DFT results

At the DFT (r2SCAN) level, MnNi9Ga2 [P4/mmm] shows a ΔHf of -0.25 eV atom⁻¹.

At the r²SCAN+U level, GaAl2CrO6 [R3] shows a ΔHf of -2.82 eV atom⁻¹.

According to r²SCAN+U, LiCr2AsO6 [R3] has a ΔHf of -2.04 eV atom⁻¹.

At the DFT (r2SCAN) level, GdRhSi3 [I4mm] shows a ΔHf of -0.80 eV atom⁻¹.

According to DFT-PBE, lanthanum oxytelluride [I4/mmm] has a ΔHf of -3.00 eV atom⁻¹.

According to DFT (r2SCAN), silver tantalate [I4/mcm] has a ΔHf of -2.23 eV atom⁻¹.

At the DFT (r2SCAN) level, Lu2Au2Al [P4/mbm] shows a ΔHf of -0.79 eV atom⁻¹.

At the DFT-PBE level, MgMn6Ge6 [P6/mmm] shows a ΔHf of -0.14 eV atom⁻¹.

According to r²SCAN+rVV10, Be3CrO5H [P-3m1] has a ΔHf of -2.56 eV atom⁻¹.

According to r²SCAN+U+rVV10, RbMnWBr6 [P-6m2] has a ΔHf of -1.12 eV atom⁻¹.

According to DFT (LDA), Co2IrGa2 [P4/mmm] has a ΔHf of -0.26 eV atom⁻¹.

According to DFT (r2SCAN), CuMg2O3 [C2/c] has a ΔHf of -2.18 eV atom⁻¹.

According to DFT (r2SCAN), Ta4WSi3 [I4/mcm] has a ΔHf of -0.56 eV atom⁻¹.

At the DFT (r2SCAN) level, Sc2Ni3BeSi4 [Ibam] (spin-paired calculation) shows a ΔHf of -0.67 eV atom⁻¹.

According to DFT (r2SCAN), Gd4O2N2Se [R-3m] has a ΔHf of -2.57 eV atom⁻¹.

According to hybrid DFT (HSE06), KMoO3 [Pm-3m] has a ΔHf of -1.96 eV atom⁻¹.